* SiO₂(101) (α-cristobalite, 4.9 single silanols/nm²), gain peak (mostly the symmetric C-H stretch of CH3 bonded to N) in the infrared difference spectrum (after less before, reacting groups only, field normal to the surface, 20 cm-1 line width) of the step O-SiMe3* + SiH(NMe2)3 → O-SiH(NMe2)2* + SiMe3(NMe2) (earlier: SiMe3(NMe2) binds at O-H and loses NMe2 as HNMe2), 1.6 nm² cell: r²SCAN+rVV10 (remark: not checked against measurements; the product may have lower forms) ΔI_IR gained per cell (equal-height single line) 44 km/mol
* uncovered (0001) face of ruthenium, gain peak (mostly the C-C stretch of CH bonded to two C and Ru; the highest in wavenumber of 3 such) in the infrared difference spectrum (after less before, reacting groups only, field normal to the surface, 20 cm-1 line width) of the step RuCp2 → C10H9Ru* + H* (RuCp2 dissociates at a C-H bond of a ring), 1.0 nm² cell: r²SCAN+rVV10 (remark: not checked against measurements; the product may have lower forms) ΔI_IR gained per cell (equal-height single line) 1.2 km/mol